Relaxed structures from a DFT study of Si on Ga's site at the Sb core of the 30° Shockley partial in GaSb (F-43m)

They can include metastable forms and reference structures, such as a clean host or a free molecule. Learned potentials proposed many of the starting structures, and made any amorphous part.

The defect in the dipole's cell (Ga287Sb288Si, charge +1), relaxed in r2SCAN:
576
Lattice="23.1983 -21.2788 1.0439 21.9976 21.2788 -0.9209 0 0 17.3492" pbc="T T T"
Sb 13.517 10.17 -0.384
Ga 31.079 11.095 -0.323
Sb 18.601 6.637 -0.199
Sb 26.132 6.632 -0.169
Ga 21.112 7.513 -0.166
Ga 28.627 7.519 -0.227
Sb 21.086 10.17 -0.181
Sb 28.596 10.174 -0.236
Ga 16.039 11.048 -0.249
Ga 23.592 11.053 -0.178
Sb 16.067 13.714 -0.22
Ga 26.101 14.602 -0.179
Ga 18.67 3.982 -0.125
Ga 26.204 3.977 -0.108
Sb 23.599 13.711 -0.141
Ga 18.588 14.593 -0.149
Sb 18.656 17.253 -0.056
Sb 26.144 17.257 -0.094
Ga 21.177 18.152 -0.031
Ga 23.832 0.434 0.052
Ga 16.364 0.454 0.065
Sb 13.876 -0.456 0.162
Ga 13.984 -3.13 0.304
Ga 29.068 -3.098 0.266
Sb 31.695 -7.511 0.437
Sb 34.227 -3.882 0.435
Ga 11.577 -6.688 0.457
Ga 34.211 -6.57 0.537
Sb 11.529 -4.055 0.462
Sb 9.077 -7.548 0.626
Ga 6.643 -3.119 0.753
Ga 36.771 -3.041 0.93
Sb 6.805 -0.459 0.977
Ga 4.334 0.454 1.027
Sb 44.576 -0.46 1.199
Ga 42.104 0.448 1.262
Sb 4.59 3.109 1.31
Sb 36.932 -0.396 1.416
Ga 7.148 3.966 1.389
Sb 7.192 6.633 1.491
Ga 37.318 4.056 1.625
Sb 37.357 6.695 1.662
Ga 9.726 7.485 1.696
Sb 34.833 3.22 1.828
Ga 32.363 7.579 1.795
Sb 32.339 10.22 1.816
Ga 12.257 11.091 1.755
Sb 10.245 -0.558 1.862
Sb 12.363 2.977 1.867
Sb 14.797 6.61 1.869
Sb 29.888 6.644 1.932
Sb 17.305 10.165 1.933
Ga 27.346 11.057 1.942
Ga 14.875 3.942 1.968
Ga 29.95 3.987 2.004
Sb 22.374 6.63 2.011
Ga 17.318 7.501 1.956
Ga 24.876 7.512 2.001
Sb 24.847 10.169 1.987
Ga 19.82 11.048 1.984
Sb 19.839 13.711 2.022
Sb 27.344 13.711 1.975
Ga 22.351 14.598 2.036
Sb 32.521 -0.438 2.129
Sb 19.942 3.095 2.066
Sb 27.465 3.092 2.064
Ga 22.444 3.974 2.076
Sb 22.411 17.258 2.129
Ga 24.922 18.158 2.099
Sb 25.132 -0.452 2.21
Ga 20.08 0.443 2.228
Ga 27.625 0.436 2.167
Sb 17.586 -0.448 2.261
Si 12.589 0.374 2.284
Sb 20.263 -18.165 2.388
Ga 22.769 -17.267 2.352
Sb 22.839 -14.611 2.438
Ga 22.834 -6.642 2.442
Sb 22.772 -3.986 2.369
Ga 17.74 -3.102 2.385
Ga 25.276 -3.107 2.375
Ga 17.851 -13.704 2.497
Ga 25.351 -13.727 2.45
Sb 17.855 -11.053 2.519
Sb 25.374 -11.067 2.479
Ga 20.355 -10.176 2.476
Ga 27.891 -10.193 2.527
Sb 20.332 -7.521 2.454
Sb 27.882 -7.531 2.497
Ga 15.302 -6.651 2.524
Sb 15.255 -3.997 2.463
Sb 30.355 -3.984 2.477
Ga 32.863 -3.056 2.531
Ga 12.838 -10.173 2.638
Sb 12.805 -7.522 2.643
Ga 30.398 -6.645 2.578
Ga 10.327 -3.08 2.642
Sb 32.946 -11.11 2.69
Sb 35.476 -7.507 2.741
Ga 34.807 0.707 2.666
Ga 7.84 -6.675 2.82
Sb 7.864 -4.031 2.887
Ga 38.007 -6.658 2.981
Sb 38.063 -3.995 3.074
Ga 40.61 -3.13 3.163
Sb 3.092 -0.451 3.195
Ga 8.195 0.434 3.186
Ga 0.607 0.453 3.277
Sb 40.879 -0.475 3.412
Ga 38.412 0.391 3.519
Sb 8.41 3.075 3.586
Sb 38.54 3.082 3.737
Ga 36.109 7.579 3.839
Sb 11.002 6.553 3.894
Ga 10.976 3.856 3.954
Ga 33.629 4.177 3.986
Sb 33.59 6.785 3.976
Ga 13.513 7.494 4.011
Sb 13.516 10.174 3.952
Ga 31.094 11.068 4.014
Sb 18.597 6.632 4.142
Ga 28.635 7.525 4.107
Sb 28.598 10.178 4.101
Ga 16.037 11.056 4.089
Sb 16.059 13.724 4.121
Sb 16.161 3.092 4.178
Sb 31.211 3.095 4.156
Ga 18.674 3.977 4.219
Ga 26.206 3.973 4.228
Sb 26.141 6.63 4.166
Ga 21.108 7.511 4.172
Sb 21.085 10.169 4.155
Ga 23.592 11.053 4.158
Sb 23.603 13.712 4.195
Ga 18.582 14.596 4.193
Ga 26.107 14.601 4.161
Sb 26.155 17.26 4.247
Ga 31.28 0.411 4.307
Sb 23.713 3.089 4.254
Sb 18.642 17.256 4.294
Ga 21.162 18.154 4.309
Sb 28.81 -0.455 4.388
Sb 21.38 -0.448 4.385
Ga 16.297 0.449 4.408
Ga 23.871 0.435 4.367
Sb 24.009 -18.161 4.515
Ga 26.535 -17.269 4.526
Ga 21.506 -3.103 4.524
Sb 13.78 -0.452 4.511
Ga 19.022 -17.271 4.572
Sb 19.088 -14.613 4.648
Sb 26.604 -14.61 4.621
Ga 21.588 -13.725 4.612
Sb 21.606 -11.067 4.641
Ga 24.113 -10.185 4.643
Sb 24.095 -7.528 4.62
Ga 26.606 -6.654 4.65
Ga 19.073 -6.643 4.62
Sb 19.012 -3.988 4.551
Sb 26.548 -3.996 4.566
Ga 13.982 -3.128 4.623
Ga 29.055 -3.102 4.609
Ga 29.13 -13.734 4.689
Sb 29.162 -11.067 4.71
Ga 16.603 -10.175 4.696
Sb 16.577 -7.525 4.677
Sb 14.109 -11.061 4.774
Ga 31.688 -10.188 4.83
Sb 31.7 -7.509 4.772
Ga 11.545 -6.629 4.828
Sb 11.495 -3.962 4.847
Sb 34.245 -3.884 4.768
Ga 34.219 -6.571 4.87
Sb 9.073 -7.563 4.97
Ga 6.665 -3.134 5.1
Ga 36.812 -3.084 5.246
Ga 34.89 0.702 5.179
Sb 6.865 -0.471 5.294
Ga 4.385 0.457 5.363
Sb 44.524 -0.455 5.547
Ga 42.04 0.449 5.636
Sb 4.591 3.115 5.649
Sb 37.17 -0.466 5.7
Ga 7.133 3.996 5.736
Sb 7.189 6.654 5.828
Ga 37.343 4.063 5.912
Sb 37.366 6.699 5.981
Ga 9.729 7.483 6.028
Sb 34.873 3.2 6.077
Ga 12.255 11.093 6.093
Sb 12.313 3.029 6.208
Sb 14.797 6.617 6.211
Ga 32.356 7.582 6.18
Sb 32.339 10.218 6.179
Ga 14.842 3.95 6.305
Ga 29.942 3.988 6.303
Sb 22.376 6.628 6.346
Sb 29.881 6.645 6.271
Ga 17.317 7.504 6.295
Ga 24.877 7.507 6.333
Sb 17.305 10.167 6.267
Sb 24.841 10.162 6.323
Ga 19.822 11.045 6.32
Ga 27.34 11.041 6.283
Sb 27.327 13.692 6.321
Sb 32.741 -0.381 6.413
Sb 19.95 3.093 6.405
Sb 27.459 3.09 6.404
Ga 22.45 3.973 6.414
Sb 19.842 13.706 6.356
Ga 22.351 14.595 6.371
Ga 24.916 18.158 6.433
Ga 20.114 0.442 6.53
Ga 27.578 0.434 6.545
Sb 22.409 17.255 6.459
Sb 17.63 -0.455 6.551
Sb 25.1 -0.457 6.567
Sb 20.251 -18.164 6.73
Ga 22.761 -17.266 6.692
Sb 22.769 -3.989 6.706
Ga 17.753 -3.109 6.711
Ga 25.271 -3.111 6.713
Sb 22.834 -14.609 6.776
Ga 17.858 -13.703 6.827
Ga 25.347 -13.722 6.788
Sb 25.375 -11.062 6.817
Ga 20.357 -10.176 6.812
Sb 20.331 -7.522 6.792
Sb 27.891 -7.521 6.835
Ga 15.316 -6.655 6.847
Ga 22.832 -6.644 6.78
Sb 15.269 -3.997 6.784
Sb 30.377 -3.96 6.809
Ga 12.519 0.421 6.753
Sb 17.858 -11.054 6.855
Ga 27.894 -10.185 6.868
Sb 12.834 -7.575 6.938
Ga 30.41 -6.628 6.912
Ga 32.892 -3.017 6.853
Sb 32.947 -11.111 7.024
Ga 12.85 -10.215 6.953
Sb 35.471 -7.505 7.082
Ga 10.305 -3.238 7.135
Ga 7.822 -6.713 7.165
Ga 37.999 -6.654 7.331
Sb 7.816 -4.075 7.259
Sb 38.042 -3.989 7.439
Ga 40.583 -3.115 7.511
Sb 3.082 -0.45 7.5
Ga 0.613 0.458 7.58
Ga 7.928 0.468 7.555
Sb 10.282 -0.667 7.816
Sb 40.759 -0.45 7.793
Ga 38.271 0.486 7.947
Sb 8.385 3.084 7.921
Sb 38.507 3.147 8.086
Sb 10.984 6.575 8.246
Ga 36.115 7.554 8.173
Ga 10.968 3.889 8.298
Ga 33.642 4.01 8.3
Sb 33.626 6.666 8.302
Sb 13.514 10.176 8.289
Ga 13.506 7.497 8.35
Ga 28.625 7.509 8.448
Sb 28.592 10.162 8.441
Ga 16.038 11.05 8.425
Ga 31.076 11.074 8.356
Sb 16.168 3.084 8.502
Sb 31.176 3.12 8.483
Sb 18.603 6.637 8.477
Sb 26.13 6.628 8.505
Ga 21.113 7.512 8.508
Sb 21.084 10.169 8.494
Ga 23.59 11.049 8.497
Sb 16.065 13.715 8.453
Sb 23.591 13.707 8.535
Ga 18.586 14.593 8.523
Ga 26.092 14.593 8.503
Ga 31.402 0.476 8.556
Sb 23.712 3.087 8.595
Ga 18.67 3.982 8.55
Ga 26.205 3.974 8.567
Sb 26.122 17.249 8.589
Sb 18.649 17.253 8.616
Ga 21.167 18.153 8.639
Sb 21.354 -0.451 8.728
Sb 28.908 -0.447 8.689
Ga 16.443 0.444 8.727
Ga 23.839 0.432 8.716
Sb 24.008 -18.159 8.849
Sb 13.997 -0.488 8.801
Ga 19.015 -17.265 8.915
Ga 26.532 -17.264 8.864
Sb 19.01 -3.991 8.888
Sb 26.555 -3.987 8.903
Ga 21.502 -3.105 8.861
Ga 29.067 -3.099 8.94
Sb 19.08 -14.606 8.989
Sb 26.604 -14.606 8.956
Ga 21.584 -13.722 8.952
Ga 29.131 -13.735 9.037
Sb 21.605 -11.063 8.98
Ga 16.598 -10.184 9.031
Ga 24.113 -10.182 8.982
Sb 16.573 -7.531 9.013
Sb 24.098 -7.523 8.958
Ga 19.068 -6.647 8.958
Ga 26.611 -6.647 8.987
Ga 14.028 -3.151 8.969
Sb 14.105 -11.081 9.111
Sb 29.161 -11.068 9.052
Sb 31.695 -7.509 9.111
Sb 34.227 -3.88 9.109
Ga 31.686 -10.189 9.167
Ga 11.609 -6.821 9.157
Ga 34.211 -6.567 9.211
Sb 11.616 -4.21 9.172
Sb 9.076 -7.574 9.31
Ga 6.613 -3.122 9.45
Ga 36.772 -3.038 9.603
Sb 6.649 -0.452 9.66
Ga 4.212 0.476 9.735
Sb 44.561 -0.458 9.856
Ga 42.093 0.451 9.927
Sb 4.567 3.118 9.996
Sb 36.936 -0.393 10.089
Ga 7.131 3.97 10.095
Sb 7.184 6.637 10.176
Ga 37.318 4.059 10.3
Sb 37.355 6.698 10.336
Ga 9.718 7.495 10.379
Ga 12.255 11.094 10.431
Sb 12.36 3.034 10.518
Sb 34.833 3.22 10.503
Sb 14.81 6.631 10.542
Ga 32.361 7.567 10.47
Sb 32.343 10.204 10.493
Ga 14.864 3.97 10.63
Sb 29.886 6.636 10.607
Ga 17.326 7.515 10.631
Sb 17.308 10.175 10.607
Ga 27.341 11.044 10.618
Sb 19.947 3.093 10.74
Sb 27.463 3.089 10.739
Ga 22.446 3.974 10.749
Ga 29.949 3.98 10.679
Sb 22.375 6.629 10.685
Ga 24.876 7.508 10.675
Sb 24.842 10.163 10.662
Ga 19.822 11.052 10.659
Sb 19.834 13.712 10.697
Sb 27.334 13.695 10.653
Ga 22.343 14.596 10.712
Sb 10.353 -0.684 10.792
Sb 32.52 -0.438 10.805
Ga 27.618 0.433 10.843
Sb 22.391 17.254 10.804
Ga 24.894 18.153 10.778
Sb 17.652 -0.455 10.923
Sb 25.123 -0.453 10.887
Ga 12.739 0.423 10.948
Ga 20.124 0.443 10.895
Ga 22.761 -17.264 11.027
Sb 22.769 -3.984 11.045
Sb 20.257 -18.164 11.062
Sb 22.835 -14.607 11.113
Ga 25.347 -13.724 11.126
Sb 20.329 -7.52 11.131
Ga 22.831 -6.641 11.117
Sb 15.284 -4.012 11.137
Ga 17.762 -3.109 11.055
Ga 25.273 -3.107 11.05
Ga 17.849 -13.702 11.173
Sb 17.852 -11.05 11.197
Sb 25.372 -11.065 11.156
Ga 20.353 -10.175 11.151
Ga 27.89 -10.192 11.21
Sb 27.88 -7.53 11.175
Ga 15.324 -6.665 11.193
Sb 30.354 -3.984 11.153
Ga 32.863 -3.056 11.206
Ga 12.862 -10.251 11.31
Sb 12.859 -7.622 11.317
Ga 30.397 -6.646 11.255
Ga 10.356 -3.288 11.312
Ga 34.809 0.707 11.341
Sb 32.942 -11.103 11.366
Sb 35.475 -7.504 11.415
Ga 7.828 -6.697 11.499
Sb 7.841 -4.057 11.57
Ga 38.006 -6.657 11.655
Sb 38.062 -3.994 11.748
Ga 40.608 -3.128 11.839
Ga 8.066 0.403 11.787
Sb 2.998 -0.456 11.881
Ga 0.537 0.459 11.956
Sb 40.881 -0.473 12.087
Ga 38.413 0.394 12.195
Sb 8.44 3.034 12.246
Sb 38.538 3.085 12.415
Ga 36.113 7.567 12.526
Ga 11.006 3.871 12.618
Sb 10.997 6.563 12.574
Sb 13.516 10.178 12.626
Ga 33.629 4.175 12.663
Sb 33.591 6.783 12.654
Ga 13.512 7.498 12.682
Ga 31.092 11.061 12.687
Sb 16.164 3.089 12.836
Sb 31.21 3.093 12.832
Sb 18.602 6.636 12.813
Sb 26.139 6.627 12.841
Ga 21.111 7.512 12.846
Ga 28.633 7.52 12.782
Sb 21.085 10.169 12.829
Sb 28.597 10.171 12.776
Ga 16.037 11.059 12.764
Ga 23.591 11.052 12.833
Sb 16.057 13.727 12.796
Ga 26.099 14.598 12.835
Sb 23.711 3.088 12.93
Ga 18.668 3.98 12.886
Ga 26.203 3.971 12.903
Sb 23.597 13.709 12.869
Ga 18.579 14.596 12.869
Sb 26.144 17.253 12.914
Ga 31.277 0.41 12.983
Sb 18.637 17.257 12.971
Ga 21.155 18.154 12.989
Sb 28.806 -0.456 13.064
Sb 21.376 -0.446 13.078
Ga 16.375 0.442 13.059
Ga 23.867 0.434 13.051
Sb 23.994 -18.16 13.192
Ga 19.019 -17.269 13.248
Ga 26.521 -17.262 13.211
Sb 19.013 -3.985 13.235
Sb 26.544 -3.994 13.243
Ga 21.505 -3.101 13.204
Sb 13.915 -0.465 13.175
Sb 19.085 -14.61 13.325
Sb 26.599 -14.605 13.3
Ga 21.586 -13.724 13.289
Sb 21.602 -11.064 13.319
Ga 24.11 -10.184 13.32
Sb 24.091 -7.526 13.297
Ga 26.603 -6.652 13.327
Ga 19.073 -6.64 13.301
Ga 14.009 -3.124 13.287
Ga 29.053 -3.103 13.285
Ga 29.131 -13.743 13.381
Sb 29.162 -11.074 13.392
Ga 16.602 -10.171 13.378
Sb 16.577 -7.519 13.366
Sb 31.699 -7.51 13.45
Sb 34.245 -3.885 13.444
Sb 14.116 -11.077 13.472
Ga 31.687 -10.191 13.512
Ga 11.59 -6.73 13.471
Ga 34.218 -6.572 13.547
Sb 11.568 -4.1 13.493
Sb 9.084 -7.574 13.64
Ga 6.639 -3.109 13.768
Ga 36.813 -3.085 13.922
Ga 34.893 0.701 13.855
Sb 6.77 -0.453 13.958
Ga 4.308 0.455 14.019
Sb 44.508 -0.456 14.242
Ga 42.027 0.448 14.323
Sb 4.585 3.104 14.32
Sb 37.174 -0.466 14.376
Ga 7.155 3.93 14.414
Sb 7.197 6.607 14.505
Ga 37.343 4.063 14.596
Sb 37.365 6.7 14.672
Ga 9.729 7.47 14.713
Sb 10.204 -0.637 14.819
Sb 34.873 3.199 14.754
Ga 12.254 11.087 14.77
Sb 12.357 3.015 14.854
Sb 14.808 6.628 14.878
Sb 29.881 6.646 14.947
Ga 32.355 7.585 14.857
Sb 17.309 10.173 14.941
Sb 32.34 10.222 14.855
Ga 14.852 3.966 14.963
Ga 29.941 3.99 14.979
Sb 22.376 6.629 15.021
Ga 17.324 7.513 14.965
Ga 24.877 7.51 15.008
Sb 24.843 10.165 14.997
Ga 19.825 11.049 14.995
Ga 27.342 11.049 14.954
Sb 19.843 13.709 15.031
Sb 27.337 13.701 14.987
Ga 22.352 14.597 15.046
Sb 32.742 -0.381 15.087
Sb 19.945 3.095 15.076
Sb 27.458 3.091 15.079
Ga 22.446 3.973 15.088
Sb 22.412 17.256 15.135
Ga 24.919 18.157 15.104
Ga 20.102 0.443 15.23
Ga 27.575 0.435 15.223
Sb 25.095 -0.455 15.251
Sb 17.615 -0.448 15.255
Ga 12.541 0.381 15.305
Sb 20.247 -18.165 15.407
Ga 22.756 -17.266 15.372
Sb 22.765 -3.986 15.387
Ga 17.746 -3.102 15.394
Ga 25.268 -3.109 15.392
Sb 22.832 -14.608 15.453
Ga 17.856 -13.701 15.506
Ga 25.345 -13.722 15.467
Sb 17.855 -11.05 15.537
Sb 25.375 -11.061 15.493
Ga 20.354 -10.174 15.492
Ga 27.893 -10.184 15.544
Sb 20.327 -7.519 15.474
Sb 27.89 -7.52 15.509
Ga 15.309 -6.638 15.536
Ga 22.829 -6.642 15.459
Sb 15.257 -3.978 15.474
Sb 30.377 -3.961 15.484
Ga 32.892 -3.018 15.528
Ga 12.852 -10.209 15.647
Sb 12.833 -7.571 15.639
Ga 30.41 -6.628 15.588
Sb 32.946 -11.121 15.706
Ga 10.32 -3.118 15.651
Sb 35.47 -7.509 15.758
Ga 7.83 -6.684 15.825
Sb 7.849 -4.046 15.899
Ga 37.998 -6.656 16.008
Sb 38.042 -3.99 16.116
Ga 40.583 -3.117 16.191
Sb 3.086 -0.454 16.189
Ga 8.189 0.357 16.193
Ga 0.617 0.455 16.271
Sb 40.759 -0.453 16.481
Ga 38.271 0.482 16.628
Sb 8.424 3.016 16.6
Sb 38.509 3.142 16.765
Ga 10.978 3.848 16.932
Sb 11.001 6.546 16.926
Ga 36.111 7.568 16.86
Ga 33.643 4.014 16.975
Sb 33.625 6.671 16.979
Ga 13.511 7.49 17.02
Ga 31.404 0.478 17.229
Sb 16.163 3.094 17.168
Sb 31.177 3.122 17.158
Sb 23.71 3.089 17.27
Sb 21.343 -0.448 17.422
Sb 28.911 -0.446 17.362
Sb 24.014 -18.161 17.523
Ga 26.539 -17.268 17.537
Ga 21.495 -3.103 17.543
Ga 19.016 -17.267 17.593
Sb 26.607 -14.61 17.631
Ga 21.584 -13.723 17.629
Sb 24.1 -7.523 17.632
Ga 19.061 -6.641 17.64
Sb 19 -3.985 17.571
Sb 26.556 -3.986 17.577
Sb 19.082 -14.608 17.665
Ga 29.137 -13.747 17.701
Sb 21.607 -11.064 17.656
Sb 29.164 -11.076 17.722
Ga 16.593 -10.176 17.712
Ga 24.114 -10.182 17.657
Sb 16.563 -7.522 17.698
Ga 26.612 -6.646 17.661
Sb 14.097 -11.062 17.809
Ga 31.687 -10.191 17.842
